Crystal; Space group; Functional; Nearest-neighbour bond length d(Pu–F) [Å]; Nearest-neighbour bond length d(Ag–F) [Å]; Nearest-neighbour bond length d(Sr–F) [Å]
strontium silver plutonium fluoride (SrAg2PuF8); Pmmm; r2SCAN+U; 2.21; 2.40; 2.43